DFT results

Task: estimate the HSE06 result for SrIr2O6 in P-31m.
Answer: effective mass of holes mh along the highest-mass direction 5.0 m_0, mdh* 8.4 m_0 and Nv at 300 K 6.1e+20 per cm³

Task: estimate the HSE06 with spin–orbit coupling result for skippenite (Bi2TeSe2) in R-3m.
Answer: effective mass of holes mh along the highest-mass direction 1.1 m_0, mdh* 0.66 m_0 and Nv at 300 K 1.3e+19 per cm³

Q: What does HSE06 give for V2CrS4 in No. 12?
A: The effective mass of holes mh along the highest-mass direction is 1.2 m_0, the mdh* is 0.88 m_0 and the Nv at 300 K is 2.1e+19 per cm³.

Q: What does HSE06 with spin–orbit coupling give for Bi2Se2S in No. 160?
A: The effective mass of holes mh along the highest-mass direction is 0.87 m_0, the mdh* is 0.43 m_0 and the Nv at 300 K is 7e+18 per cm³.

Task: estimate the HSE06 with spin–orbit coupling result for HgCu2GeTeSe3 in No. 8.
Answer: effective mass of holes mh along the highest-mass direction 1.0 m_0, mdh* 0.43 m_0 and Nv at 300 K 7.1e+18 per cm³

Q: What does HSE06 with spin–orbit coupling give for InSe in No. 139?
A: The effective mass of holes mh along the highest-mass direction is 0.51 m_0, the mdh* is 0.58 m_0 and the Nv at 300 K is 1.1e+19 per cm³.
When InSe (γ, R3m) is measured, the hole mass is 0.73 m_e (in the basal plane, photoluminescence).

Task: estimate the HSE06 with spin–orbit coupling result for TaScN2 in No. 194.
Answer: effective mass of holes mh along the highest-mass direction 1.1 m_0, mdh* 0.11 m_0 and Nv at 300 K 9.4e+17 per cm³

Task: estimate the HSE06 with spin–orbit coupling result for Cu3AsSe2S2 in No. 5.
Answer: effective mass of holes mh along the highest-mass direction 1.0 m_0, mdh* 0.67 m_0 and Nv at 300 K 1.4e+19 per cm³